* Ni2CuSn (P4/mmm): OFR2 ΔHf -0.11 eV atom⁻¹
* VAu5Ag2 (I4/mmm, tetragonal): SevenNet-0 (machine-learned potential) ΔHf 0.00 eV atom⁻¹
* CsTlNaYCl6 (F-43m): DFT (LDA) ΔHf -2.07 eV atom⁻¹
* SrMg2P2O8 (R-3, rhombohedral): DFT-PBEsol ΔHf -2.80 eV atom⁻¹
* MgIn2SnAs4 (Aem2): DFT-r2SCAN ΔHf -0.40 eV atom⁻¹
* CdHg3Se2Te2 (Cmm2, orthorhombic): BEEF-vdW ΔHf -0.17 eV atom⁻¹
* CsK2OCl (P4/mbm, tetragonal): MACE-MPA-0 (machine-learned potential) ΔHf -1.45 eV atom⁻¹
* InSnSb (F-43m): r2SCAN+D3(BJ) ΔHf 0.24 eV atom⁻¹
* Ta3NbN5 (Cm, monoclinic): OFR2 (remark: doubtful: it includes the strain energy of another functional's geometry) ΔHf -1.32 eV atom⁻¹
* Lu2N (P63mc, hexagonal): OFR2 (remark: doubtful: it includes the strain energy of another functional's geometry) ΔHf -1.27 eV atom⁻¹
* NaPdSb (P63/mmc, hexagonal): MS1 (remark: doubtful: it includes the strain energy of another functional's geometry) ΔHf -0.44 eV atom⁻¹
* MgHg2Zn2Te5 (R3m, rhombohedral), ordered, space group R3m, 21% unlike pairs: DFT-PBEsol ΔHf -0.35 eV atom⁻¹
* Bi4SSe5 (C2/m): DFT-HSE06 (remark: doubtful: it includes the strain energy of another functional's geometry) ΔHf -0.31 eV atom⁻¹
* HgB2C8N8 (P-3m1): rev-vdW-DF2 ΔHf 0.34 eV atom⁻¹
* Ca2LiGa3Al4 (P-4m2, tetragonal): r2SCAN+rVV10 ΔHf -0.36 eV atom⁻¹
* Cd3NbAu4 (P4/mmm, tetragonal): DFT (LDA) (remark: doubtful: it includes the strain energy of another functional's geometry) ΔHf -0.18 eV atom⁻¹
* Mn2Ag2AsS6 (C2/m), C2/m order with 56% unlike pairs: DFT-PBEsol ΔHf -0.33 eV atom⁻¹
* BaGe6 (Cmcm, orthorhombic): PET-OMat-S (machine-learned potential) ΔHf -0.15 eV atom⁻¹
* C2H3AuClN (P21/m): rev-vdW-DF2 ΔHf -0.07 eV atom⁻¹
* InScGe2O7 (C2/m, monoclinic): WC (remark: doubtful: it includes the strain energy of another functional's geometry) ΔHf -2.12 eV atom⁻¹
* Cs2TeCl4Br2 (I4/mmm, tetragonal): optB88-vdW ΔHf -1.52 eV atom⁻¹
* CaNiSi2 (R-3m, rhombohedral): TM ΔHf -0.63 eV atom⁻¹
* Hf3TiPt6 (Amm2): DFT (LDA) (remark: doubtful: it includes the strain energy of another functional's geometry) ΔHf -1.02 eV atom⁻¹
* BiSeCl (P21/m, monoclinic): vdW-DF2 ΔHf -0.76 eV atom⁻¹
* TaTiP (Pnma, orthorhombic): DFT-PBEsol ΔHf -1.02 eV atom⁻¹
* Pt2Ni2Ru3Rh (I4mm, tetragonal): MS0 (remark: doubtful: it includes the strain energy of another functional's geometry) ΔHf 0.01 eV atom⁻¹
* Ba3SrZn3Br14 (P31m, trigonal): TM (remark: doubtful: it includes the strain energy of another functional's geometry) ΔHf -1.83 eV atom⁻¹
* Ba2BiI (R-3m, rhombohedral): PET-OMAD-S (machine-learned potential) ΔHf -1.37 eV atom⁻¹
* BiVF6 (R-3): RPA@PBEsol (remark: doubtful: it includes the strain energy of another functional's geometry) ΔHf -2.67 eV atom⁻¹
* Sc4CoAu2Ga (R-3m, rhombohedral): DFT-HSE06 ΔHf -0.57 eV atom⁻¹
* La2AlSi2 (Immm, orthorhombic): DFT-PBEsol ΔHf -0.68 eV atom⁻¹
* TiPtGeSi (Pmn21, orthorhombic): DFT-PBEsol ΔHf -0.53 eV atom⁻¹